Simulation summary

- zinc-blende gallium(III) phosphide [F-43m], Mo_i center: HSE06 distance from the Mo atom to its nearest neighbour, Ga (charge +2) 2.53 Å, distance from the Mo atom to its nearest neighbour, Ga (charge +1) 2.50 Å, distance from the Mo atom to its nearest neighbour, Ga (charge 0) 2.49 Å